Within r2SCAN meta-GGA, Th3Ni3Sn4 in I-43d is found to have an average volume of thorium atoms by Bader partitioning of 23.4 Å³, an average volume of nickel atoms by Bader partitioning of 16.8 Å³ and an average volume of tin atoms by Bader partitioning of 26.1 Å³.